Calculated properties

We ran r²SCAN+rVV10 on GaEt3 adsorbed on bare RuAl(110) (associative (non-dissociative) adsorption at 1.00 nm⁻²) (remark: partly dissociated, with a bond stretched by over 18%; at best metastable, as a reacted form is lower in r2SCAN+rVV10) and found that its largest change in C-C bond length on adsorption is -0.010 Å.